an As vacancy in the interfacial region of pseudomorphic In0.5Al0.5As on In0.5Ga0.5As(001) (9.5 Å into In0.5Ga0.5As from interface 2, local environment 2 Ga + 2 In) was studied in HSE06 (remark: one site in one model; one charge is only metastable; the defect moves or rebonds away from this site; not converged with the cell's size; this method missed its lab check), where its vertical level above valence band of In0.5Ga0.5As (charge -2 to -3) equals 1.22 eV, its relaxation energy after the vertical transition (charge -2 to -3) equals 0.24 eV, its vertical level above valence band of In0.5Ga0.5As (charge -3 to -2) equals 0.76 eV, its relaxation energy after the vertical transition (charge -3 to -2) equals 0.22 eV and its mass-weighted displacement ΔQ between the charge states (-2/-3) equals 5.5 amu^½ Å.